DFT results

non-crystalline In–Ga–Zn oxide with [In]:[Ga]:[Zn] = 3:1:2, metal atom (of those within 4 Å) whose 1s level changes most at interstitial H (charge +1) | HSE06 on r2SCAN geometries (remark: such values missed their lab check, which had only other elements; a learned potential made the glass; some sites aren't minima in HSE06; some sites include a lasting rearrangement of the glass) | site-averaged magnitude of C_Q for ¹¹⁵In (11 sites with In in that position): 247 MHz | ¹¹⁵In C_Q magnitude (min. of 11 In sites): 127 MHz | max abs(C_Q) for ¹¹⁵In over 11 sites where that atom is In: 342 MHz | 1σ scatter of absolute ¹¹⁵In C_Q values over 11 sites occupied by In: 76 MHz | site-averaged magnitude of C_Q for ¹¹⁵In coordinated to 5 O (5 sites): 265 MHz